{"compound": "magnesium on the aluminum sublattice at the (113)[11̄0] symmetric tilt CSL boundary (Σ = 11) in the L1_2 phase of Al₃Sc", "system": "Al-site substitution at the site of greatest compression, GB area per solute 1.11 nm²", "method": "DFT (r2SCAN)", "remark": "not checked against measurements", "ΔE_seg from a substitutional site in bulk Al₃Sc (negative = attractive) [eV]": 0.14}